{"compound": "AsB2P", "space_group": "I-42d, no. 122", "system": "uniaxial strain ε = -4.5% along [110]", "method": "DFT (r2SCAN)", "remark": "doubtful", "mean electronic relative permittivity": 9.142, "long-wavelength refractive index (mean over directions)": 3.024}